Computed values

HfZr3C4 [Cmmm] / DFT-LDA / formation energy: -1.0 eV/atom
Sn2SSe3 [Pm] / DFT-LDA (remark: doubtful: it includes the strain energy of another functional's geometry) / formation energy: -0.4 eV/atom
Bi2La3S [Immm, orthorhombic] / r2SCAN meta-GGA / formation energy: -1.6 eV/atom
Cd3Hg2S4Se [R3m, rhombohedral] / GGA-PBEsol / formation energy: -0.4 eV/atom
AsInSn [F-43m, cubic] / MS2 / formation energy: 0.2 eV/atom
GaO [P63mc, hexagonal] / r2SCAN meta-GGA / formation energy: -1.1 eV/atom
AlAs2GaIn2Sb2 [P1, triclinic] / DFT-LDA (remark: doubtful: it includes the strain energy of another functional's geometry) / formation energy: -0.2 eV/atom
TiSi5Mo2Ru4 [I4/mmm] / r2SCAN meta-GGA / formation energy: -0.5 eV/atom
LiZrRhPb [F-43m] / GGA-PBEsol / formation energy: -0.6 eV/atom
BaCdCu2Zn [I-4m2, tetragonal] / HSE06 hybrid DFT / formation energy: -0.1 eV/atom
Mg2S4SeZn3 [R3m, rhombohedral] / r2SCAN meta-GGA / formation energy: -1.2 eV/atom
CCdN2 [R-3m, rhombohedral] / HSE06 hybrid DFT (remark: doubtful: it includes the strain energy of another functional's geometry) / formation energy: 0.1 eV/atom